a free-standing (211) film of 5 cation layers cut from antipolar orthorhombic (Pbca) Hf0.5Zr0.5O2 (indexed on a 10.0 × 5.2 × 5.1 Å cell, Hf and Zr in alternate planes, bare) was studied in r²SCAN+rVV10 (remark: not checked against measurements; the k-mesh can miss a band edge), where its electron affinity (from the bulk band edge, face with the higher vacuum level) equals 3.04 eV and its electron affinity (from the bulk band edge, face with the lower vacuum level) equals 2.99 eV.
a freestanding (001)-oriented tetragonal ZrO2 (P42/nmc) thin film with a thickness of 6 cation layers (indexed with a = 3.6 Å, b = 3.6 Å, c = 5.2 Å, no adsorbates) was studied in HSE06 on r²SCAN+rVV10 geometries (remark: not checked against measurements; the k-mesh can miss a band edge), where its electron affinity (from the bulk band edge, mean of both faces) equals 3.15 eV.